Computed values

Task: estimate the PET-MAD-S 1.6 (machine-learned potential) result for HgSn3TeSe3 (space group Amm2, orthorhombic).
Answer: volume 28.0 Å³/atom

Q: What does OFR2 give for Fe4PtNi (space group P6/mmm, hexagonal) (biaxial ε∥ = +2%, (0001) plane)?
A: The net moment is 1.76 μB/atom.

Task: estimate the DFT-PBEsol result for Fe3Pt2Ni3 (space group P-4m2, tetragonal).
Answer: volume 12.1 Å³/atom

Task: estimate the DFT-PBEsol result for SrCu2GeSe4 (space group P3_221, trigonal).
Answer: volume 23.5 Å³/atom